Simulation summary

hydroxylated m-ZrO$_2$($\bar{1}$11) at a bridging OH coverage of 4.5 nm⁻², surface Zr atom (bonded to 6 O; 1.3 Å below the adsorbate-free surface's top heavy atom) beside the adsorbed product of the step O-H* + (O)2Zr(NMe2)2* → (O)3Zr(NMe2)* + HNMe2 (earlier: Zr(NMe2)4 binds at O-H and loses NMe2 as HNMe2, then the grafted group loses NMe2 as HNMe2 to another O-H), surface coverage 0.75 nm⁻²; r2SCAN ΔSCF on r2SCAN+rVV10 geometries (remark: its lab check passed, but had no case like this; the product may have lower forms; less sure for a transition metal in a compound); Zr 3d5/2 CLS in the initial-state approximation, relative to the substrate peak 0.24 eV